Simulation summary

Compound	Symmetry	Case	Method	Remark	Substitution energy [eV]
Pb2Pd3Se2	R-3m	Ge_Pb defect (6-fold site), 1 in 8	PET-MAD-S 1.6 (machine-learned potential)	-	0.88
B1 YN	-	Ir_Y defect, 1 in 16	DFT-r2SCAN	-	5.85
Pb6STe5	P-3m1	Bi substituting for Pb (site 2 of 3), 1 in 24	DFT-HSE06	doubtful: it includes the strain energy of another functional's geometry	1.23
ordered GaP0.125As0.875	Cm	Si_Ga defect (site 2 of 8), 1 in 16	DFT-HSE06	doubtful	1.82
ZrHf2Se2Te4	P3m1	As_Se defect (next to 3 Zr), 1 in 8	r²SCAN+D3(BJ)	-	1.66
SnZnCu2Se4	I-42m	Pt_Sn defect, 1 in 4	vdW-DF-cx	doubtful: it includes the strain energy of another functional's geometry	2.00
Al7P3As4	R3m	Cd_Al defect (site 2 of 7), 1 in 21	DFT-HSE06	doubtful: it includes the strain energy of another functional's geometry	2.20
AlIn5P4Sb2	P3m1	As_Sb defect (site 1 of 2), 1 in 6	r²SCAN+D3(BJ)-ATM	doubtful: it includes the strain energy of another functional's geometry	-0.67